{"compound": "Sr2CaPt4Zn3", "space_group": "P-4m2", "method": "r2SCAN meta-GGA", "permittivity at 633 nm (ε1)": -3.2, "permittivity at 633 nm (ε2)": 15}